DFT results

We ran r2SCAN on As$_{Al}$ in AlCuPt$_2$ (P4/mmm, No. 123) (site fraction 1/8) and found that its substitutional energy is 2.86 eV. We ran vdW-DF on Pt$_{Ag}$ in Ag$_2$LaY (Fm$\bar{3}$m, No. 225) (site fraction 1/16) (remark: doubtful: it includes the strain energy of another functional's geometry) and found that its substitutional energy is -2.04 eV. When Bi$_{Ni}$ in Cr3Si-type NiV$_3$ (site fraction 1/8) is calculated with AM05 (remark: doubtful: it includes the strain energy of another functional's geometry), the substitutional energy is 2.51 eV. When N$_{O}$ (next to 4 Mg and 2 Ni) in MgNiO$_2$ (Pmmm, No. 47) (site fraction 1/24) is calculated with PBEsol, the substitutional energy is 4.44 eV.